DFT results

PBE predicts that orthorhombic Cs2AgAuO2 (Amm2) (superlattice with 2/2 periodicity) has a volume of 32.2 Å³ per atom.
MACE-MPA-0 (machine-learned potential) predicts that monoclinic Cd4SSeTe2 (Pm) has a volume of 32.1 Å³ per atom.